Computed values

## monoclinic HfO2 (P21/c), H on O's site, threefold O site, charge +1
GGA-PBEsol results
dNN(H–O): 2.42 Å
H–O stretching force constant for the nearest O atom: 1.9 eV/Å²
distance between H and its 2nd closest neighboring O atom: 2.46 Å
k_stretch(H–O) for the 2nd closest O atom to H: 1.8 eV/Å²